Calculated properties

1. gaseous AlCl(NMe2)2, name: chlorobis(dimethylamido)aluminium: binary-encounter-Bethe (BEB) theory on Hartree-Fock orbitals with an ωB97M-V threshold (remark: this method missed its lab check) total electron-impact ionization cross section at the peak 20.9 Å²
2. HfO2 (#29), polar orthorhombic, axes b < c < a, uniaxial tension along [100], other stresses relaxed: r2SCAN d_min(Hf–O) at peak stress (neighbor pairs of the unstrained lattice) 2.03 Å, max. Hf-O interatomic distance at max. stress (zero-strain neighbor list) 2.40 Å, smallest oxygen–oxygen separation at maximum stress between atoms that were neighbours at zero strain 2.53 Å, maximum O-O distance at maximum stress among pairs that are neighbors at zero strain 2.54 Å
3. Si(100)-(2×1), with one Cl on each dimer atom, etch step (*Si)SiCl3 + H2O(g) → *SiH + SiCl3(OH)(g) (H2O breaking the last Si-Si back bond; once the site has reacted with 2 Cl2), 1.18 nm² cell: r2SCAN+rVV10 (remark: not checked against measurements; includes the strain of a crowded layer; may include the relief of strain in an etched pit) relative energy of the separated products (separated reactants = 0) -3.15 eV, ΔE_rxn from isolated reactants to adsorbed products (before desorption) -3.58 eV, desorption energy E_des of the volatile product 0.43 eV
4. amorphous indium gallium zinc oxide with an atomic ratio of In:Ga:Zn = 1:1:4, O atom (bonded to 1 In and 3 Zn; 3.13 Å from the defect) at an O vacancy with one H 4.2 Å away (charge -1; as H on metal; the missing O was bonded to 1 In and 3 Zn; the metals nearest to the vacant site are Ga at 1.5 Å, In at 1.8 Å, Zn at 2.5 Å, Zn at 2.6 Å and Zn at 3.3 Å): r2SCAN (remark: not checked against measurements; a learned potential made the glass; metals trap two of the electrons, and in HSE06 such forms are almost never as stable as charge +1; without the cell's charged background, about 0.2 eV higher per unit of positive charge; with the core hole its sign may differ) O 1s binding energy shift without final-state effects, relative to the O average in the defect-free film 0.09 eV, initial-state O 1s core-level shift (CLS) from the same atom's binding energy in the pristine structure 0.03 eV
5. zinc-blende SiGe (F-43m), vacancy of Ge next to interstitial O, an ordered alloy, charge 0, C2v symmetry, local vibrational mode: the highest of 5, an asymmetric Si-O-Si stretch: RPBE at r2SCAN's lattice vibrational wavenumber in the harmonic approximation using a cell with 64 sites and a single k point 790 1/cm
6. the gas-phase dissociative electron attachment e⁻ + GeMe3(dmp) → GeMe3 + dmp⁻, dmp: 3-dimethylaminopropyl: r2SCAN-D4//ωB97X-D3(BJ) (remark: not checked against measurements) minimum energy thermochemically required for the reaction at 0 K 3.16 eV
7. CuAu-ordered Ga0.5Al0.5As (#115), Rh atom occupying an Al lattice site, chemically ordered alloy: HSE06 minimum Rh–As interatomic distance in charge state -1 2.43 Å, off-centre displacement of the Rh atom at charge -1 0.02 Å, minimum Rh–As interatomic distance in charge state -2 2.41 Å, off-centre displacement of the Rh atom at charge -2 0.18 Å
8. zircon-type HfSiO4, defect pair of a N atom occupying an O lattice site and a Si-on-Hf antisite, charge 0, Cs symmetry, local vibrational mode: the 2nd highest of 3, mostly of atoms other than the defect's Si and N, in a phonon gap: r2SCAN (remark: may depend on the cell's size and k-points) fraction of the mode's kinetic energy on one O atom 2.01 Å from the defect Si atom 0.29, fractional contribution to the mode kinetic energy from a Si atom in the neighbourhood of the defect 0.21, fraction of the mode's kinetic energy on an O atom 1.81 Å from the defect's Si (larger fraction of 2 such atoms) 0.09, proportion of the vibrational mode's kinetic energy carried by an O neighbour 1.81 Å away from the Si of the defect (lesser share of 2 such neighbours) 0.09, mode kinetic energy fraction on the defect N 0.03, fraction of the mode's kinetic energy on one O atom 1.86 Å from the defect Si atom 0.02